Computed values

(C, O)-codoped wurtzite Al<sub>0.75</sub>Sc<sub>0.25</sub>N (4.17% and 4.17% of anion sites, respectively), stress-free, Al<sub>36</sub>Sc<sub>12</sub>C<sub>2</sub>N<sub>44</sub>O<sub>2</sub> SQS supercell, one configuration, monodomain | HSE06 (remark: the same calculation in r2SCAN+rVV10 missed its lab check) | piezoelectric charge coefficient (d33): 17.5 pm/V | piezoelectric charge coefficient (d31): -6.2 pm/V | piezoelectric charge coefficient (d15): -2.2 pm/V | effective piezoelectric coefficient d33,f of a clamped film along c: 10.80 pm/V